Simulation summary

## O vacancy with added H near the amorphous ZrO2/amorphous Al2O3 interface, 0.9 Å into the a-Al2O3 from interface 1
TASK results
remark: one site in one model; shallow levels aren't counted; the passivant doesn't stay bonded at the defect; a nearby site is lower; a lower state of another sort isn't counted; includes a wider rearrangement of the stack; its depth differs with its charge
equilibrium charge state for EF = E_VBM of a-ZrO2: 3 e
most stable charge state when EF lies at the CBM of a-ZrO2: 0.00 e

## an O vacancy near the interface of amorphous ZrO2 on amorphous SiO2, 5.6 Å into the amorphous SiO2 from interface 2, at a site bonded to 2 Si
HSE06 results
remark: one site in one model; shallow levels aren't counted; includes a wider rearrangement of the stack
equilibrium charge state for EF = E_VBM of a-ZrO2: 2 e
most stable charge state when EF lies at the CBM of a-ZrO2: 0.00 e